Relaxed structures from a DFT study of SiH3SiHSiH3 adsorbed on Si-terminated CoSi2(111) precovered with 0.7 iPr-dad per nm²

They can include metastable forms and reference structures, such as a clean host or a free molecule. Learned potentials proposed many of the starting structures, and made any amorphous part.

A slab (C8Co48H23N2Si99), relaxed in rev-vdW-DF2 with the first 72 atoms held:
180
Lattice="13.1029 0 0 -6.5515 11.3475 0 0 0 27.5" pbc="T T F"
Si 4.368 0 6
Si 10.919 0 6
Si 1.092 1.891 6
Si 7.643 1.891 6
Si -2.184 3.783 6
Si 4.368 3.783 6
Si 1.092 5.674 6
Si 7.643 5.674 6
Si -2.184 7.565 6
Si 4.368 7.565 6
Si -5.46 9.456 6
Si 1.092 9.456 6
Co 2.184 0 6.772
Co 8.735 0 6.772
Co -1.092 1.891 6.772
Co 5.46 1.891 6.772
Co 2.184 3.783 6.772
Co 8.735 3.783 6.772
Co -1.092 5.674 6.772
Co 5.459 5.674 6.772
Co -4.368 7.565 6.772
Co 2.184 7.565 6.772
Co -1.092 9.456 6.772
Co 5.459 9.456 6.772
Si 0 0 7.544
Si 6.551 0 7.544
Si 3.276 1.891 7.544
Si 9.827 1.891 7.544
Si 0 3.783 7.544
Si 6.551 3.783 7.544
Si -3.276 5.674 7.544
Si 3.276 5.674 7.544
Si 0 7.565 7.544
Si 6.551 7.565 7.544
Si -3.276 9.456 7.544
Si 3.276 9.456 7.544
Si 2.184 0 9.088
Si 8.735 0 9.088
Si -1.092 1.891 9.088
Si 5.46 1.891 9.088
Si 2.184 3.783 9.088
Si 8.735 3.783 9.088
Si -1.092 5.674 9.088
Si 5.459 5.674 9.088
Si -4.368 7.565 9.088
Si 2.184 7.565 9.088
Si -1.092 9.456 9.088
Si 5.459 9.456 9.088
Co 0 0 9.861
Co 6.551 0 9.861
Co 3.276 1.891 9.861
Co 9.827 1.891 9.861
Co 0 3.783 9.861
Co 6.551 3.783 9.861
Co -3.276 5.674 9.861
Co 3.276 5.674 9.861
Co 0 7.565 9.861
Co 6.551 7.565 9.861
Co -3.276 9.456 9.861
Co 3.276 9.456 9.861
Si 4.368 0 10.633
Si 10.919 0 10.633
Si 1.092 1.891 10.633
Si 7.643 1.891 10.633
Si -2.184 3.783 10.633
Si 4.368 3.783 10.633
Si 1.092 5.674 10.633
Si 7.643 5.674 10.633
Si -2.184 7.565 10.633
Si 4.368 7.565 10.633
Si -5.46 9.456 10.633
Si 1.092 9.456 10.633
Si 0 0 12.166
Si 6.541 0.009 12.176
Si 3.266 1.884 12.191
Si 9.817 1.889 12.178
Si 0.002 3.795 12.165
Si 6.551 3.785 12.179
Si -3.248 5.671 12.186
Si 3.297 5.668 12.181
Si -0.001 7.582 12.178
Si 6.556 7.56 12.175
Si -3.268 9.471 12.184
Si 3.278 9.479 12.187
Co 7.622 1.898 12.945
Co 1.101 5.689 12.905
Co 7.659 5.671 12.918
Co 4.376 7.573 12.931
Co 1.073 9.473 12.947
Co 7.637 9.454 12.921
Co 4.383 0.003 12.991
Co 10.939 0.024 12.97
Co 1.057 1.9 12.955
Co -2.165 3.76 12.961
Co 4.382 3.765 12.957
Co -2.172 7.589 12.951
Si 2.175 0.004 13.674
Si 8.735 0.01 13.698
Si 2.19 3.79 13.679
Si 8.746 3.786 13.701
Si -1.083 5.681 13.69
Si 5.47 5.673 13.706
Si -4.359 7.564 13.702
Si 2.194 7.583 13.691
Si 5.459 9.457 13.725
Si 5.456 1.89 13.792
Si 12.002 1.894 13.78
Si -1.094 9.461 13.792
Si 1.026 1.929 15.25
Si 7.621 1.92 15.234
Si 1.114 5.698 15.18
Si 7.665 5.668 15.211
Si 4.384 7.557 15.234
Si 7.64 9.412 15.201
Si 1.071 9.468 15.239
Si 4.396 0.006 15.299
Si 10.953 0.019 15.27
Si -2.15 3.746 15.273
Si 4.369 3.765 15.27
Si -2.166 7.578 15.261
Co 2.184 0.009 15.947
Co 8.755 0.001 15.99
Co 2.17 3.799 15.973
Co 8.767 3.783 16.006
Co -1.09 5.658 15.981
Co 5.469 5.665 16.011
Co 2.19 7.58 15.995
Co 8.737 7.553 16.024
Co 5.478 9.43 16.1
Co 5.48 1.875 16.212
Co -1.081 9.443 16.207
Co 11.99 1.862 16.39
Si 3.18 1.916 16.648
Si 0.03 7.474 16.634
Si -3.349 9.446 16.626
Si 3.263 9.454 16.598
Si -6.47 11.301 16.597
Si 6.665 0.053 16.727
Si 9.73 1.885 16.692
Si 6.625 3.84 16.656
Si 0.064 3.898 16.704
Si -3.268 5.669 16.682
Si 3.27 5.691 16.655
Si 6.572 7.513 16.692
H -0.818 2.753 17.656
N 4.339 1.795 18.06
N -0.531 10.431 18.114
H 4.503 3.856 18.337
H 1.25 9.368 18.342
Si 5.388 9.82 18.403
Si 11.854 0.906 18.59
C 4.133 0.582 18.792
C -1.705 10.793 18.811
C 4.437 2.977 18.998
C 0.477 9.764 19.02
H 4.148 9.306 19.127
H 6.598 2.746 19.21
H -0.742 7.948 19.196
H 10.596 1.317 19.319
H 2.273 3.11 19.265
H 8.132 0.266 19.35
H 3.232 0.575 19.413
H -0.129 1.372 19.484
H -4.669 9.598 19.494
H -2.098 10.003 19.456
C 5.705 2.889 19.839
C -0.103 8.597 19.816
C 3.191 3.145 19.87
Si 7.073 9.138 19.911
C 1.121 10.802 19.936
H 7.109 7.653 20.097
H 0.729 7.982 20.191
H 5.836 3.82 20.41
H 3.232 4.132 20.355
H 5.647 2.05 20.55
H 1.912 10.327 20.535
H 0.38 11.236 20.624
H 3.13 2.388 20.666
H -0.686 8.935 20.686
H 6.766 9.762 21.24

A slab (C8Co48H23N2Si99), relaxed in rev-vdW-DF2 with the first 72 atoms held:
180
Lattice="13.1029 0 0 -6.5515 11.3475 0 0 0 27.5" pbc="T T F"
Si 4.368 0 6
Si 10.919 0 6
Si 1.092 1.891 6
Si 7.643 1.891 6
Si -2.184 3.783 6
Si 4.368 3.783 6
Si 1.092 5.674 6
Si 7.643 5.674 6
Si -2.184 7.565 6
Si 4.368 7.565 6
Si -5.46 9.456 6
Si 1.092 9.456 6
Co 2.184 0 6.772
Co 8.735 0 6.772
Co -1.092 1.891 6.772
Co 5.46 1.891 6.772
Co 2.184 3.783 6.772
Co 8.735 3.783 6.772
Co -1.092 5.674 6.772
Co 5.459 5.674 6.772
Co -4.368 7.565 6.772
Co 2.184 7.565 6.772
Co -1.092 9.456 6.772
Co 5.459 9.456 6.772
Si 0 0 7.544
Si 6.551 0 7.544
Si 3.276 1.891 7.544
Si 9.827 1.891 7.544
Si 0 3.783 7.544
Si 6.551 3.783 7.544
Si -3.276 5.674 7.544
Si 3.276 5.674 7.544
Si 0 7.565 7.544
Si 6.551 7.565 7.544
Si -3.276 9.456 7.544
Si 3.276 9.456 7.544
Si 2.184 0 9.088
Si 8.735 0 9.088
Si -1.092 1.891 9.088
Si 5.46 1.891 9.088
Si 2.184 3.783 9.088
Si 8.735 3.783 9.088
Si -1.092 5.674 9.088
Si 5.459 5.674 9.088
Si -4.368 7.565 9.088
Si 2.184 7.565 9.088
Si -1.092 9.456 9.088
Si 5.459 9.456 9.088
Co 0 0 9.861
Co 6.551 0 9.861
Co 3.276 1.891 9.861
Co 9.827 1.891 9.861
Co 0 3.783 9.861
Co 6.551 3.783 9.861
Co -3.276 5.674 9.861
Co 3.276 5.674 9.861
Co 0 7.565 9.861
Co 6.551 7.565 9.861
Co -3.276 9.456 9.861
Co 3.276 9.456 9.861
Si 4.368 0 10.633
Si 10.919 0 10.633
Si 1.092 1.891 10.633
Si 7.643 1.891 10.633
Si -2.184 3.783 10.633
Si 4.368 3.783 10.633
Si 1.092 5.674 10.633
Si 7.643 5.674 10.633
Si -2.184 7.565 10.633
Si 4.368 7.565 10.633
Si -5.46 9.456 10.633
Si 1.092 9.456 10.633
Si 0.002 0.022 12.186
Si 6.555 0 12.176
Si 3.279 1.913 12.184
Si 9.827 1.891 12.178
Si -0.001 3.785 12.18
Si 6.536 3.778 12.191
Si 3.279 5.664 12.178
Si 9.807 5.679 12.185
Si 0.016 7.56 12.187
Si 6.551 7.558 12.181
Si 3.288 9.445 12.185
Si -3.276 9.456 12.177
Co 4.366 0.003 12.915
Co 10.915 0.004 12.943
Co 7.649 1.882 12.935
Co 10.912 3.787 12.92
Co 4.381 7.538 12.949
Co -2.178 7.568 12.927
Co 1.102 9.467 12.937
Co 7.641 9.458 12.912
Co 1.102 1.92 12.963
Co 4.358 3.801 13.003
Co 1.103 5.651 12.951
Co 7.617 5.67 12.959
Si 2.183 0.009 13.684
Si 8.739 -0.001 13.746
Si -1.093 1.9 13.711
Si 5.46 1.887 13.694
Si 8.726 3.778 13.707
Si -1.097 5.674 13.696
Si -4.369 7.566 13.701
Si 2.189 7.56 13.692
Si -1.084 9.455 13.703
Si 5.463 9.456 13.693
Si 2.186 3.79 13.815
Si 5.462 5.669 13.806
Si 10.906 0.01 15.25
Si 7.66 1.868 15.24
Si -2.194 3.801 15.213
Si 4.371 7.542 15.246
Si -2.179 7.582 15.234
Si -5.442 9.459 15.21
Si 1.088 9.474 15.243
Si -2.18 11.307 15.2
Si 1.105 1.907 15.274
Si 4.349 3.8 15.316
Si 1.064 5.661 15.255
Si 7.627 5.682 15.273
Co 5.452 1.883 15.979
Co 12.006 1.892 16.013
Co 8.739 3.781 16.012
Co -1.111 5.691 16
Co -4.348 7.566 16.003
Co 2.173 7.576 15.98
Co -1.081 9.458 16.019
Co 5.455 9.452 15.987
Co -4.364 11.341 15.979
Co 8.733 0.009 16.148
Co 2.18 3.811 16.23
Co 5.467 5.692 16.215
Si 6.595 3.723 16.639
Si 6.623 7.64 16.648
Si 3.29 9.431 16.618
Si 6.559 11.331 16.637
Si 6.502 0.009 16.676
Si 3.306 1.797 16.678
Si 9.854 1.941 16.694
Si -0.092 3.811 16.655
Si -3.273 5.673 16.705
Si 3.174 5.749 16.732
Si 0.003 7.57 16.689
Si -3.277 9.462 16.698
N 2.797 2.873 18.075
N 4.321 5.684 18.128
H 0.934 1.966 18.336
H 4.36 7.759 18.345
Si 2.13 11.205 18.498
C 3.938 3.308 18.821
C 4.575 4.489 18.837
C 1.721 2.351 19.005
C 4.396 6.895 19.029
H 1.645 9.856 18.999
H 0.821 4.33 19.223
H 6.577 6.739 19.214
H 5.374 11.071 19.213
H 2.7 0.416 19.267
H 2.242 6.951 19.35
H 4.376 2.538 19.462
H 7.286 2.674 19.456
H 5.448 4.541 19.494
Si 10.636 0.201 19.811
H 5.847 0.758 19.849
Si 7.27 1.227 19.838
C 1.147 3.484 19.849
C 5.694 6.977 19.829
C 2.201 1.187 19.874
C 3.171 6.946 19.94
H 10.804 1.649 20.16
H 5.813 8.007 20.197
H 1.324 0.72 20.349
H 0.274 3.12 20.41
H 3.196 7.866 20.542
H 1.894 3.854 20.568
H 3.154 6.085 20.625
H 2.879 1.512 20.676
H 5.688 6.309 20.703
H 3.88 10.796 21.093
H 7.773 1.129 21.249

A slab (C8Co48H23N2Si99), relaxed in rev-vdW-DF2 with the first 72 atoms held:
180
Lattice="13.1029 0 0 -6.5515 11.3475 0 0 0 27.5" pbc="T T F"
Si 4.368 0 6
Si 10.919 0 6
Si 1.092 1.891 6
Si 7.643 1.891 6
Si -2.184 3.783 6
Si 4.368 3.783 6
Si 1.092 5.674 6
Si 7.643 5.674 6
Si -2.184 7.565 6
Si 4.368 7.565 6
Si -5.46 9.456 6
Si 1.092 9.456 6
Co 2.184 0 6.772
Co 8.735 0 6.772
Co -1.092 1.891 6.772
Co 5.46 1.891 6.772
Co 2.184 3.783 6.772
Co 8.735 3.783 6.772
Co -1.092 5.674 6.772
Co 5.459 5.674 6.772
Co -4.368 7.565 6.772
Co 2.184 7.565 6.772
Co -1.092 9.456 6.772
Co 5.459 9.456 6.772
Si 0 0 7.544
Si 6.551 0 7.544
Si 3.276 1.891 7.544
Si 9.827 1.891 7.544
Si 0 3.783 7.544
Si 6.551 3.783 7.544
Si -3.276 5.674 7.544
Si 3.276 5.674 7.544
Si 0 7.565 7.544
Si 6.551 7.565 7.544
Si -3.276 9.456 7.544
Si 3.276 9.456 7.544
Si 2.184 0 9.088
Si 8.735 0 9.088
Si -1.092 1.891 9.088
Si 5.46 1.891 9.088
Si 2.184 3.783 9.088
Si 8.735 3.783 9.088
Si -1.092 5.674 9.088
Si 5.459 5.674 9.088
Si -4.368 7.565 9.088
Si 2.184 7.565 9.088
Si -1.092 9.456 9.088
Si 5.459 9.456 9.088
Co 0 0 9.861
Co 6.551 0 9.861
Co 3.276 1.891 9.861
Co 9.827 1.891 9.861
Co 0 3.783 9.861
Co 6.551 3.783 9.861
Co -3.276 5.674 9.861
Co 3.276 5.674 9.861
Co 0 7.565 9.861
Co 6.551 7.565 9.861
Co -3.276 9.456 9.861
Co 3.276 9.456 9.861
Si 4.368 0 10.633
Si 10.919 0 10.633
Si 1.092 1.891 10.633
Si 7.643 1.891 10.633
Si -2.184 3.783 10.633
Si 4.368 3.783 10.633
Si 1.092 5.674 10.633
Si 7.643 5.674 10.633
Si -2.184 7.565 10.633
Si 4.368 7.565 10.633
Si -5.46 9.456 10.633
Si 1.092 9.456 10.633
Si 0 0.007 12.172
Si 6.542 0.008 12.178
Si 3.253 1.9 12.192
Si 9.812 1.887 12.179
Si 0.001 3.793 12.168
Si 6.549 3.778 12.177
Si -3.258 5.645 12.182
Si 3.296 5.668 12.185
Si 0.002 7.569 12.179
Si 6.557 7.568 12.176
Si -3.268 9.473 12.186
Si 3.289 9.484 12.183
Co 1.105 5.681 12.923
Co 7.653 5.669 12.914
Co -2.186 7.559 12.915
Co 4.373 7.58 12.923
Co -5.46 9.463 12.929
Co 1.09 9.466 12.924
Co 4.37 0.029 12.961
Co 10.938 0.027 12.985
Co 1.053 1.907 12.966
Co 7.619 1.892 12.968
Co -2.167 3.751 12.969
Co 4.38 3.763 12.968
Si 2.178 0.015 13.696
Si 8.728 0.002 13.687
Si 2.189 3.79 13.711
Si 8.736 3.778 13.691
Si -1.086 5.674 13.698
Si 5.468 5.679 13.691
Si -4.357 7.564 13.695
Si 2.197 7.58 13.698
Si -1.096 9.462 13.688
Si 5.464 9.458 13.726
Si 5.457 1.888 13.813
Si 12.004 1.894 13.797
Si 1.114 5.702 15.208
Si 7.675 5.701 15.199
Si -2.183 7.55 15.222
Si 4.385 7.569 15.229
Si 7.667 9.41 15.215
Si 1.07 9.452 15.234
Si 4.395 0.02 15.291
Si 10.954 0.011 15.287
Si 1.056 1.926 15.269
Si 7.606 1.878 15.282
Si -2.154 3.756 15.286
Si 4.389 3.775 15.281
Co 2.183 3.792 16.013
Co 8.739 3.792 15.977
Co -1.079 5.662 15.996
Co 5.475 5.68 15.986
Co -4.356 7.562 16.017
Co 2.195 7.568 16.006
Co -1.103 9.438 15.976
Co -4.375 11.341 15.981
Co 2.2 11.33 15.954
Co 5.485 9.429 16.087
Co 5.478 1.871 16.24
Co 11.991 1.872 16.415
Si 3.205 1.874 16.635
Si 3.256 9.443 16.619
Si -6.487 11.306 16.598
Si 9.719 1.889 16.666
Si 0.062 3.895 16.726
Si 6.602 3.884 16.692
Si -3.264 5.678 16.677
Si 3.286 5.691 16.659
Si 6.577 7.519 16.686
Si 0.001 7.553 16.651
Si -3.267 9.452 16.667
Si -0.015 11.244 16.834
H -0.856 2.773 17.682
N 6.097 2.822 18.08
H 4.244 3.76 18.308
Si 5.624 9.736 18.392
Si 11.982 0.866 18.602
H 0.348 9.193 18.626
N 0.325 11.266 18.594
C 7.2 2.326 18.862
C 5.005 3.348 18.99
C 7.449 1.031 19.16
H 4.058 1.386 19.173
H 4.44 9.247 19.198
H 10.662 1.085 19.296
H 6.006 5.264 19.291
H 7.816 3.085 19.35
H -4.374 9.672 19.392
C 0.315 10.002 19.375
H -0.066 1.414 19.518
H -1.858 9.96 19.451
C 4.378 2.226 19.809
Si 7.402 9.144 19.83
H 2.466 10.003 19.755
H 8.245 0.856 19.892
C 5.499 4.487 19.883
H 7.51 7.663 20.02
C -1.003 9.881 20.139
H 3.492 2.61 20.337
C 1.523 9.824 20.29
H 4.633 4.955 20.375
H 5.088 1.839 20.555
H -1.061 8.907 20.65
H 6.179 4.129 20.669
H 1.537 8.786 20.654
H -1.089 10.677 20.895
H 7.072 9.753 21.161
H 1.483 10.481 21.173

A slab (C8Co48H23N2Si99), relaxed in rev-vdW-DF2 with the first 72 atoms held:
180
Lattice="13.1029 0 0 -6.5515 11.3475 0 0 0 27.5" pbc="T T F"
Si 4.368 0 6
Si 10.919 0 6
Si 1.092 1.891 6
Si 7.643 1.891 6
Si -2.184 3.783 6
Si 4.368 3.783 6
Si 1.092 5.674 6
Si 7.643 5.674 6
Si -2.184 7.565 6
Si 4.368 7.565 6
Si -5.46 9.456 6
Si 1.092 9.456 6
Co 2.184 0 6.772
Co 8.735 0 6.772
Co -1.092 1.891 6.772
Co 5.46 1.891 6.772
Co 2.184 3.783 6.772
Co 8.735 3.783 6.772
Co -1.092 5.674 6.772
Co 5.459 5.674 6.772
Co -4.368 7.565 6.772
Co 2.184 7.565 6.772
Co -1.092 9.456 6.772
Co 5.459 9.456 6.772
Si 0 0 7.544
Si 6.551 0 7.544
Si 3.276 1.891 7.544
Si 9.827 1.891 7.544
Si 0 3.783 7.544
Si 6.551 3.783 7.544
Si -3.276 5.674 7.544
Si 3.276 5.674 7.544
Si 0 7.565 7.544
Si 6.551 7.565 7.544
Si -3.276 9.456 7.544
Si 3.276 9.456 7.544
Si 2.184 0 9.088
Si 8.735 0 9.088
Si -1.092 1.891 9.088
Si 5.46 1.891 9.088
Si 2.184 3.783 9.088
Si 8.735 3.783 9.088
Si -1.092 5.674 9.088
Si 5.459 5.674 9.088
Si -4.368 7.565 9.088
Si 2.184 7.565 9.088
Si -1.092 9.456 9.088
Si 5.459 9.456 9.088
Co 0 0 9.861
Co 6.551 0 9.861
Co 3.276 1.891 9.861
Co 9.827 1.891 9.861
Co 0 3.783 9.861
Co 6.551 3.783 9.861
Co -3.276 5.674 9.861
Co 3.276 5.674 9.861
Co 0 7.565 9.861
Co 6.551 7.565 9.861
Co -3.276 9.456 9.861
Co 3.276 9.456 9.861
Si 4.368 0 10.633
Si 10.919 0 10.633
Si 1.092 1.891 10.633
Si 7.643 1.891 10.633
Si -2.184 3.783 10.633
Si 4.368 3.783 10.633
Si 1.092 5.674 10.633
Si 7.643 5.674 10.633
Si -2.184 7.565 10.633
Si 4.368 7.565 10.633
Si -5.46 9.456 10.633
Si 1.092 9.456 10.633
Si 0.002 0.008 12.178
Si 3.255 1.883 12.188
Si 9.829 1.897 12.18
Si 0.013 3.772 12.188
Si 6.555 3.781 12.177
Si 3.282 5.676 12.175
Si 9.836 5.652 12.184
Si -0.001 7.569 12.177
Si 6.553 7.578 12.189
Si -3.286 9.46 12.181
Si 3.285 9.475 12.183
Si -0.019 11.338 12.188
Co 7.639 1.886 12.922
Co 4.369 3.778 12.912
Co 1.102 5.687 12.932
Co 7.649 5.673 12.926
Co -2.189 7.562 12.909
Co 4.359 7.572 12.936
Co 1.101 9.45 12.94
Co 10.932 0.03 12.95
Co 1.082 1.874 13.001
Co -2.167 3.759 12.964
Co -5.457 9.481 12.959
Co -2.213 11.344 12.958
Si 8.731 0.003 13.701
Si 5.451 1.887 13.699
Si 2.186 3.787 13.691
Si 8.737 3.776 13.707
Si -1.086 5.671 13.686
Si 5.46 5.676 13.695
Si 2.191 7.573 13.747
Si 8.733 7.564 13.698
Si -1.096 9.451 13.698
Si 5.456 9.466 13.707
Si 2.179 0 13.81
Si -1.084 1.892 13.815
Si 10.9 0.025 15.245
Si 7.631 1.888 15.222
Si 4.385 3.774 15.205
Si 1.115 5.723 15.229
Si 7.644 5.66 15.233
Si -2.188 7.555 15.199
Si 4.352 7.551 15.243
Si 1.102 9.428 15.248
Si 1.08 1.873 15.314
Si -2.17 3.771 15.278
Si 7.634 9.464 15.266
Si -2.211 11.343 15.273
Co 5.466 1.886 16.008
Co 2.173 3.79 15.973
Co 8.735 3.776 16.009
Co -1.09 5.682 15.978
Co 5.455 5.66 15.998
Co 8.729 7.565 16
Co 5.441 9.443 16.001
Co -1.077 9.451 15.997
Co 2.165 11.324 16.003
Co 2.194 7.564 16.149
Co 12.016 1.859 16.231
Co -4.365 11.327 16.214
Si 6.543 7.542 16.636
Si -3.211 9.382 16.643
Si 6.549 0.003 16.676
Si 9.739 1.86 16.65
Si 3.326 1.959 16.659
Si 6.551 3.778 16.704
Si 0.027 3.881 16.685
Si 3.302 5.618 16.668
Si -3.279 5.688 16.667
Si -0.052 7.56 16.673
Si 3.299 9.491 16.682
Si 6.452 11.269 16.749
N 1.058 0.002 18.139
N -0.47 2.796 18.078
H 10.742 3.642 18.343
H 7.628 9.275 18.375
Si 2.226 7.388 18.497
C 1.319 1.199 18.839
C 0.681 2.38 18.82
C -1.568 3.266 19.01
H 1.248 6.352 19.018
C -5.411 10.145 19.048
H 10.703 1.251 19.179
H -3.224 10.288 19.187
H -0.679 5.235 19.321
H 5.421 7.26 19.3
H 0.599 10.128 19.335
H 1.123 3.161 19.447
H 5.545 10.121 19.422
H 2.197 1.149 19.49
H 4.284 5.159 19.727
Si 4.128 6.647 19.734
C 10.993 2.097 19.823
C -4.096 10.06 19.821
C -1.137 4.425 19.908
Si 1.707 9.268 19.856
C 6.489 10.125 19.988
H 2.916 10.132 20.054
H -3.975 9.033 20.195
H 10.102 2.416 20.384
H -2.031 4.834 20.403
H 11.744 1.738 20.543
H 6.517 9.217 20.608
H -0.438 4.11 20.697
H -4.08 10.733 20.691
H 6.499 10.999 20.657
H 3.887 7.066 21.157
H 1.3 8.742 21.2
